Simulation summary

r²SCAN+rVV10 gives the band of the N-C stretch of CH2 bonded to C and N (mixed with the rock of CH3 bonded to C; C-C stretch of CH3 bonded to C; the 3rd highest in wavenumber of 3 such; one mode per cell) at the reacting site before the step O-H* + O-Hf(NEtMe)3* → (O)2Hf(NEtMe)2* + HNEtMe (earlier: Hf(NEtMe)4 binds at O-H and loses NEtMe as HNEtMe) on a-SiO2 terminated by OH at an areal density of 4.1 nm⁻² (slab model with a cell area of 1.5 nm²) (remark: such values missed their lab check in r2SCAN+rVV10; one small patch, and a learned potential made the glass) a harmonic wavenumber of 885 cm-1 and a harmonic wavenumber with D in place of H of 721 cm-1. HSE06 at r²SCAN's lattice gives a nitrogen atom occupying an oxygen lattice site neighboring a scandium atom occupying a hafnium lattice site in HfO2 (Pca21) (charge +3, at a 3-fold site of O, C1 symmetry, local vibrational mode: the highest of 2) (remark: its lab check passed, but had no case like this) a harmonic wavenumber of 1198 cm-1. rev-vdW-DF2 gives the band of the W-F stretch of F bonded to Mo and W (2 modes per cell) at the reacting site after the step WF6 → WF5* + F* on pristine Mo(110) slab (slab model with a cell area of 1.1 nm²) (remark: such values missed their lab check in r2SCAN+rVV10; the product may have lower forms) a harmonic wavenumber (intensity-weighted mean) of 486 cm-1. rev-vdW-DF2 predicts that the band of the rock of CH3 bonded to Si (the highest in wavenumber of 3 such; 3 modes per cell) at the reacting site after the step SiHMe3 → SiMe3* + H* on pristine Ir(111) slab (slab model with a cell area of 1.0 nm²) (remark: such values missed their lab check in r2SCAN+rVV10; the product may have lower forms) has a harmonic wavenumber (intensity-weighted mean) of 803 cm-1. DFT (PBEsol) predicts that the band of the bend of CH bonded to C and Si (the lower in wavenumber of 2 such; one mode per cell) at the reacting site after the step C2H2(g) → C2H2* (at the two atoms of one dimer (bare Si and bare Si)) on otherwise H-covered Si(001)-2×1 (2.4 nm² cell) (remark: the product may have lower forms) has a harmonic wavenumber of 676 cm-1. r2SCAN meta-GGA gives carbon on the silicon site neighboring a vanadium atom occupying a silicon lattice site in 4H-CSi (4H polytype, charge +1, Cs symmetry, local vibrational mode: the 6th highest of 6 found about its light atoms, mainly a stretch of C-C, in a phonon gap) (remark: its lab check passed, but had no case like this; the defect has a further local mode, which wasn't calculated) a harmonic wavenumber of 653 cm-1, a harmonic wavenumber (¹³C in place of ¹²C at the defect's C) of 646 cm-1 and a harmonic wavenumber (¹³C in place of ¹²C at a C 1.67 Å from the defect's C) of 644 cm-1. rev-vdW-DF2 predicts that the band of the Al-O stretch of OH bonded to Al and In (mixed with the Al-O stretch of OH bonded to Al and Zn; one mode per cell) at the reacting site after the step O-AlCl2* + H2O → O-AlCl(OH)* + HCl (earlier: AlCl3 monomer binds at O-H and loses Cl as HCl) on a-InGaZnO4 terminated by OH at an areal density of 6.9 nm⁻² (slab model with a cell area of 1.2 nm²) (remark: such values missed their lab check in r2SCAN+rVV10; one small patch, and a learned potential made the glass; the product may have lower forms) has a harmonic wavenumber of 644 cm-1. PBEsol at r²SCAN's lattice gives an arsenic atom occupying a nitrogen lattice site neighboring a beryllium interstitial in wurtzite GaN (P63mc) (charge +2, Cs symmetry, local vibrational mode: the highest of 7) (remark: may lie within the host's longitudinal optical band) a harmonic wavenumber of 751 cm-1. r²SCAN+rVV10 gives the band of the Si-N stretch of NH2 bonded to Si (mixed with the motion of the slab's own bonds; 7 modes per cell) at the reacting site before the step N-H* + HfI4 → N-HfI3* + HI on β-Si3N4(0001) with 6.0 NH2 and 6.0 NH per nm² (1.5 nm² cell) (remark: such values missed their lab check in r2SCAN+rVV10) a harmonic wavenumber (intensity-weighted mean) of 834 cm-1 and a harmonic wavenumber with D in place of H of 789 cm-1. RPBE at r²SCAN's lattice gives a magnesium atom occupying a gallium lattice site neighboring a lithium interstitial in zinc-blende AsGa (charge 0, C2v symmetry, local vibrational mode: the 2nd highest of 6) a harmonic wavenumber (64-site cell, one k-point) of 375 cm-1. r²SCAN+rVV10 gives the band of the antisymmetric Al-O stretch of O bonded to three Al and Mo (the higher in wavenumber of 2 such; one mode per cell) at the reacting site after the step MoF6 → MoF5* + F* on clean α-Al2O3(0001) surface (slab model with a cell area of 1.4 nm²) (remark: such values missed their lab check in r2SCAN+rVV10; the product may have lower forms) a harmonic wavenumber of 777 cm-1. rev-vdW-DF2 predicts that the band of the scissor of CH2 bonded to C and Ru (mixed with the antisymmetric deformation of CH3 bonded to Pt; C-C stretch of CH2 bonded to C and Ru; one mode per cell) at the reacting site after the step Pt(MeCp)Me3 → C9H15Pt* + H* (Pt(MeCp)Me3 dissociates at a C-H bond of the ring's methyl) on pristine Ru(0001) slab (slab model with a cell area of 1.0 nm²) (remark: such values missed their lab check in r2SCAN+rVV10; the product may have lower forms) has a harmonic wavenumber of 1413 cm-1. rev-vdW-DF2 gives the band of the Mo-O stretch of O bonded to Al and Mo (one mode per cell) at the reacting site after the step MoO2Cl2 → MoOCl2* + O* on bare Al(111) (1.1 nm² cell) (remark: such values missed their lab check in r2SCAN+rVV10; the product may have lower forms) a harmonic wavenumber of 682 cm-1. r²SCAN+rVV10 gives the band of the Mo-O stretch of O bonded to Mo and two W (mixed with the symmetric W-O stretch of O bonded to Mo and two W; one mode per cell) at the reacting site before the step MoO2Cl* → MoO2* + Cl* (earlier: MoO2Cl2 dissociates at its bond to Cl) on pristine W(110) slab (slab model with a cell area of 1.1 nm²) (remark: such values missed their lab check in r2SCAN+rVV10; other bonds also changed, which the equation doesn't show) a harmonic wavenumber of 546 cm-1. PBEsol at r²SCAN's lattice predicts that the oxygen vacancy neighboring a hydrogen interstitial in wurtzite BeO (P63mc) (charge -3, C1 symmetry, local vibrational mode: the 3rd highest of 3, a bend or wag of H across its bonds to Be and Be) has a harmonic wavenumber (104-site cell, one k-point) of 1149 cm-1. RPBE at r²SCAN's lattice predicts that a native oxygen interstitial neighboring a native oxygen interstitial in baddeleyite (O2Zr) (charge +1, at a 3-fold site of O, C1 symmetry, local vibrational mode: the highest of 2, mainly a stretch of O-O) (remark: its lab check passed, but had no case like this) has a harmonic wavenumber of 901 cm-1. HSE06 at r²SCAN's lattice predicts that a beryllium atom occupying a boron lattice site neighboring a hydrogen interstitial in cubic AsB (F-43m) (charge 0, Cs symmetry, local vibrational mode: the 3rd highest of 5) (remark: may lie within the host's longitudinal optical band) has a harmonic wavenumber (64-site cell, one k-point) of 761 cm-1. RPBE predicts that an oxygen atom occupying a sulfur lattice site neighboring a titanium atom occupying a molybdenum lattice site in 2H-MoS2 (P63/mmc) (2H polytype, at the measured lattice, charge 0, Cs symmetry, local vibrational mode: the 3rd highest of 4) (remark: may lie within the host's longitudinal optical band) has a harmonic wavenumber of 469 cm-1. r2SCAN meta-GGA gives a hydrogen interstitial neighboring a hydrogen interstitial in zinc-blende GaSb (F-43m) (charge 0, C1 but nearly Cs symmetry, local vibrational mode: the highest of 4, mainly a stretch of H-H) a harmonic wavenumber of 4110 cm-1, a harmonic wavenumber (64-site cell, one k-point) of 4092 cm-1 and a harmonic wavenumber (D in place of H at both of the defect's H) of 2907 cm-1.